Computed values

We ran r²SCAN+SOC on the (100) facet of LuZnSn2 (P4/nmm) (8.5 Å film) and found that its density of states within about 0.2 eV of the Fermi energy is 0.461 states/eV per atom.
When the (11-20) surface of TiV2C2 (R-3m) (8.8 Å film) is calculated with HSE03, the density of states within about 0.2 eV of the Fermi energy is 0.424 states/eV per atom.
When the (100) facet of SrAg2Bi2 (P4/nmm) (9.5 Å film) is calculated with SG4, the density of states within about 0.2 eV of the Fermi energy is 0.389 states/eV per atom.
When the (110) facet of VCrRuGa (F-43m) (4.2 Å film) is calculated with PBEsol+SOC (remark: doubtful), the density of states within about 0.2 eV of the Fermi energy is 0.807 states/eV per atom, the largest atomic spin magnetic moment is 2.708 μ_B and the maximum magnitude of the site-projected orbital moment is 0.012 μ_B.